{"compound": "Ge dangling bond (backed by two Si and one Ge) with N in place of the Ge near the interface of SiO2 on relaxed Si0.5Ge0.5(001)", "system": "1.4 Å into the Si0.5Ge0.5 from interface 1", "method": "DFT-HSE06", "remark": "one site in one model; one charge is only metastable; this method missed its lab check", "transition level above valence band of Si0.5Ge0.5 (0/-1) [eV]": 1.15, "transition level above valence band of Si0.5Ge0.5 (-1/-2) [eV]": 1.17}